Simulation summary

HISS gives a regular As–As bond with an extra O near the interface of As-terminated In0.5Ga0.5As(001) capped by Al2O3 (1.2 Å beneath the top (001) surface of In0.5Ga0.5As, As-terminated, in contact with Al2O3, interface 1) (remark: one site in one model; one charge is only metastable; the same calculation in HSE06 missed its lab check) a (+2/+1) charge transition level above the VBM of In0.5Ga0.5As of -0.33 eV.